Simulation summary

- WAl₂B₂ (tungsten aluminum boride) in Imm2, no. 44: DFT (PBE) (remark: doubtful: it includes the strain energy of another functional's geometry) heat of formation 0.12 eV per atom
- Nb-Ni-Al compound NbNiAl₂ in I4̄m2, no. 119, -1% uniaxial strain along [100]: DFT (PBE) atomic volume 14.8 Å3/atom